Computed values

formula & space group & system & theory & remark & result \\
\hline
LiTiNO & P-6m2 & - & rMS-RPBEl & - & formation energy from the elements -1.80 eV/atom \\
rock-salt ZnO & - & ε = +1% along [001], all other strain components zero & PET-OMat-S (machine-learned potential) & - & energy relative to the unstrained structure 0.621 meV per atom; applied uniaxial stress (σ > 0 for tension) 1.926 GPa \\
Ti$_{2}$TaAl$_{3}$ & Pmmm & - & DFT-PBEsol & - & length of lattice vector a 2.811 angstrom; b-axis lattice constant 4.055 angstrom; c-axis lattice parameter 8.399 angstrom; crystal density 6.204 g/cm3; average nearest-neighbor distance 2.791 angstrom \\
Cd$_{5}$MgS$_{4}$TeSe & Pm & - & DFT-r2SCAN & doubtful & ε(0) 9.1 \\
Ba$_{2}$Ag$_{2}$S$_{2}$Se & C2/m & (001) plane strained biaxially by -1.5% & optB88-vdW & - & mean atomic volume 28.7 Å^3/atom \\
IrNiCuAl & F-43m & at the lattice parameters of IrPtCuAl & SCAN & - & density of electronic states g(E) within roughly 0.2 eV on either side of the Fermi level 0.427 states/eV per atom; avg. Fermi velocity v$_{F}$ 5.078 10⁵ m/s; spin polarization near the Fermi level -22.22 %; largest local magnetic moment (spin contribution) 0.236 Bohr magnetons \\
AuAgBaF6 & No. 5 & - & SevenNet-l3i5 (machine-learned potential) & without LO-TO splitting & maximum zone-center phonon frequency (no LO-TO splitting) 534 cm⁻¹ \\
MgZrTiO5 & Cmc21 & - & SevenNet-0+D3(BJ) (machine-learned potential) & - & mean atomic volume 12.6 Å^3/atom \\
La$_{2}$Cu & Pnnm & - & BLYP & - & mean atomic volume 34.2 Å^3/atom \\
Hg$_{5}$Cu & P4/mmm & - & r2SCAN+D4+SOC & - & formation energy from the elements 0.08 eV/atom \\
HfNi$_{5}$ & Cmmm & (100) plane strained biaxially by +1.5% & DFT-r2SCAN & - & d$_{max}$ from Hf to its first coordination shell 2.651 angstrom; out-of-plane strain normal to (100) -1.829 % \\
SrNiAgGa & R3m & - & DFT-r2SCAN & - & formation energy from the elements -0.26 eV/atom \\
ZrPd6In & P4/mmm & - & SCAN & - & density of electronic states g(E) within roughly 0.2 eV on either side of the Fermi level 0.317 states/eV per atom \\
ThTeF2 & Pmmn & -0.8% uniaxial strain along [001] & Hartree-Fock & - & energy relative to the unstrained structure 0.427 meV per atom; applied uniaxial stress (σ > 0 for tension) -0.815 GPa \\
LaAuGe$_{2}$ & R-3m & - & PET-OMat-S (machine-learned potential) & - & formation energy from the elements -0.59 eV/atom \\
K$_{2}$AuF & R-3m & - & RPA@r2SCAN & - & formation energy from the elements -1.53 eV/atom \\